DD-PBE0 predicts that oxygen interstitial (O_i) in low-density amorphous InGaZnO₄, density 5.24 g/cc (at a site where it rests at charge 0 as a peroxide ion, with O bonded to Ga at 1.87 Å, Zn at 2.11 Å, and O bonded to Ga at 1.91 Å, In at 2.54 Å) (remark: a learned potential made the glass; not checked against measurements, and a related check on crystals missed; a single hole may be bound too weakly; one site in one model; a lower form of another sort isn't counted) has a transition level ε(0/-) measured down from the CBM of 1.26 eV, a transition level ε(-/2-) measured down from the CBM of 2.20 eV, a transition level ε(0/-) measured from the VBM of 2.34 eV and a transition level ε(-/2-) measured from the VBM of 1.40 eV. PBEsol predicts that the band of the Si-O stretch of O bonded to Hf and Si (mixed with the motion of the slab's own bonds; one mode per cell) at the reacting site before the step O-H* + O-HfCl3* → (O)2HfCl2* + HCl (earlier: HfCl4 binds at O-H and loses Cl as HCl) on a-SiO₂ surface at a coverage of 4.1 OH/nm² (1.5 nm² cell) (remark: not checked against measurements; one small patch, and a learned potential made the glass; rough, from few k-points) has an in-plane IR intensity per cell (x + y) of 510 km/mol. transition-state theory on rev-vdW-DF2//r2SCAN+rVV10 gives the reaction SiMe2(tBu)(NMe2) → SiMe2(tBu)* + NMe2* (with further changes of bonds; SiMe2(tBu)(NMe2) = (tert-butyl)(dimethylamino)dimethylsilane) on amorphous HfO₂ with 6.7×10¹⁴ OH/cm² (1.19 nm² cell, gas at 10 Pa) (remark: this method missed its lab check on sticking probabilities; a lower path may exist; one patch of a glass that a learned potential made; with estimated vibrations) a log10 k_fwd (k_fwd in s⁻¹, adsorbed reactant) at 250 °C of -8.9. r2SCAN+rVV10 gives the reaction Ru(PhEt)(Et-chd) → Ru(PhEt)* + Et-chd* (Ru(PhEt)(Et-chd) = (1-ethyl-1,4-cyclohexadiene)(ethylbenzene)ruthenium) at a full inhibitor layer of butylphosphonic acid (bound by BuPO3H2 → PC4H10O3* + ½ H2; 5.7 per nm²), less one molecule per cell, on bare Ru(0001) (1.57 nm² cell) (remark: not checked against measurements; from a constrained structure, not a true saddle; the inhibitors move aside, over an unknown barrier; the reference layer relaxed to a lower form) a ΔETS (vs. separated reactants) of 6.90 eV, an activation energy Ea referenced to the adsorbed state of 7.68 eV and a change in transition-state energy on inhibition, inhibited minus uninhibited, most favourable site on each surface of 9.01 eV. r2SCAN+rVV10 + spin-orbit coupling gives a vacancy of In in free-standing monolayer InSe (remark: a lower state was found; such values missed their lab check) a transition level ε(2+/+) measured from the VBM of -0.71 eV, a transition level ε(2+/+) measured down from the CBM of 2.76 eV and an absolute (+2/+1) transition level (vacuum level = 0) of -6.96 eV. transition-state theory on HSE06-D3(BJ)//r2SCAN+rVV10 gives the reaction GeH4(g) → GeH3* + H* (dissociative adsorption) at the two atoms of one dimer (bare Si and bare Si) on clean Si(001)-2x1, one subsurface C just under the site (2.36 nm² cell) (remark: r2SCAN+rVV10 missed its lab check on barriers; a barrierless path may exist) a log10 of the rate in s⁻¹ per unoccupied site for gas-phase reactant at 1 Torr crossing the barrier at 600 °C of 4.4, a log10 of the rate in s⁻¹ per unoccupied site for gas-phase reactant at 1 Torr crossing the barrier at 800 °C of 4.2, a log10 of the rate in s⁻¹ per unoccupied site for gas-phase reactant at 1 Torr crossing the barrier at 1000 °C of 4.1, a log10 of the surface reaction rate constant in s⁻¹, starting from the adsorbed state, at 400 °C of 10.1, a log10 of the surface reaction rate constant in s⁻¹, starting from the adsorbed state, at 600 °C of 10.5 and a log10 of the surface reaction rate constant in s⁻¹, starting from the adsorbed state, at 800 °C of 10.8. r2SCAN+rVV10 gives the reaction Si2H6(g) + H* → SiH3* + SiH4(g) (exchange with a surface group; the molecule's Si atom gives one of its own H atoms to the leaving group, and takes the surface's) at a surface Si atom on H-terminated Si(001)-(2×1) under +3.0% in-plane strain (2.51 nm² cell) (remark: not checked against measurements) a pre-reaction adsorption energy, negative when bound of -0.37 eV, an E(separated products) − E(separated reactants) of -0.29 eV, a reaction energy to the adsorbed product state, referenced to the separated reactants, before desorption of -0.51 eV and a product desorption energy of 0.22 eV. r²SCAN gives the substitutional Pt-Pt pair on Ni sites in orthorhombic nickel monosilicide in Pnma, no. 62 (MnP type structure, 96-site supercell, 2.74 Å apart, on lattice sites 2.65 Å apart, sharing 3 host neighbours) a change in relaxation volume upon pair formation of -0.1 Å^3, a maximum displacement d_max of the host atoms of 0.17 angstrom, a Bader charge on Pt (lower of 2 distinct values) of -1.52 e, a Bader charge on Pt (higher of 2 distinct values) of -1.48 e, a shorter of the 2 distinct Pt–Si nearest-neighbour distances of 2.33 angstrom and a longer of the 2 distinct Pt–Si nearest-neighbour distances of 2.41 angstrom. r²SCAN gives an added nitrogen atom in amorphous TaN (mean over cells, at the highest saddle of the easiest endless path) (remark: a learned potential made the glass) a distance from N to the nearest host atom of 1.95 Å and a coordination number of N of 3. r²SCAN gives a Ni-on-Al substitution (Ni_Al) in alpha-aluminum oxide (in its lowest form at each charge) (remark: not checked against measurements) a minimum principal component of the elastic dipole tensor, charge state +1, Fermi level at the valence band maximum (positive for expansion) of -2.6 eV, a middle principal elastic dipole moment at charge +1, Fermi level at VBM (sign convention: positive expands the crystal) of -2.6 eV and a highest principal component of the elastic dipole tensor, P_max (charge state +1, Fermi level at the valence band maximum, positive for expansion of the host) of 5.4 eV.